r2SCAN predicts that a neutral Ar interstitial in RbGeO6I in P312 (27-atom cell, from the pure elements) has a formation energy of 1.1 eV.

HISS predicts that the (001) surface of Pd2Co in C2/m (11.9 Å film) (remark: doubtful: it includes the strain energy of another functional's geometry) has a surface energy of 1.0 J/m².